Simulation summary

vdW-DF-cx run on ordered Sn0.5Si0.5O2 (P2, #3), +1.2% biaxial strain in the (100) plane finished: electron effective mass = 0.48 electron masses